With DFT-r2SCAN, we obtain for GaFe2 (Pnma, #62) a theoretical density of 8.08 g/cm3.
With DFT-r2SCAN, we obtain for Ho5Si3B (P63/mcm, #193) a theoretical density of 7.78 g/cm3.
With DFT-r2SCAN, we obtain for Tb2B2C3 (Cmmm, #65) (remark: elastically unstable) a theoretical density of 7.52 g/cm3.
Calculations on PdCo4Hf (F-43m, #216) with DFT-r2SCAN yield a theoretical density of 11.1 g/cm3.
With DFT-r2SCAN, we obtain for PuFeTlO6 (P-31c, #163) a theoretical density of 8.55 g/cm3.
With DFT-r2SCAN, we obtain for NbTi2C (R-3m, #166) a theoretical density of 5.79 g/cm3.
Calculations on Y2GeWO8 (I-4, #82) with DFT-r2SCAN yield a theoretical density of 6.52 g/cm3.
With DFT-r2SCAN, we obtain for ZrCo4Al (F-43m) (remark: elastically unstable) a theoretical density of 7.52 g/cm3.
With DFT-r2SCAN, we obtain for V3LiO8 (P21/m, #11) a theoretical density of 3.55 g/cm3.
With DFT-r2SCAN, we obtain for Y2C3 (I-43d, #220) a theoretical density of 5.07 g/cm3. Measurements on it find a density of 5.09 g/cm³ (Pu2C3 type, X-ray density; prepared at 70 kbar, 1300 C, X-ray diffraction).
Calculations on AlGaAu4 (P4/mmm, #123) with DFT-r2SCAN yield a theoretical density of 14.6 g/cm3.
Calculations on Fe4Zr3Ge2Si2 (Immm, #71) with DFT-r2SCAN yield a theoretical density of 6.96 g/cm3.
Calculations on Cu4Yb3Ge4 (Immm, #71) with DFT-r2SCAN yield a theoretical density of 9.24 g/cm3.
With r²SCAN+U, we obtain for W5O19P2 (P21, #4) a theoretical density of 5.94 g/cm3.
With DFT-r2SCAN, we obtain for ZnIn4Ga3 (C2/m) (remark: elastically unstable) a theoretical density of 6.90 g/cm3.
Calculations on TiLu2O5 (Cmcm, #63) with DFT-r2SCAN yield a theoretical density of 7.15 g/cm3.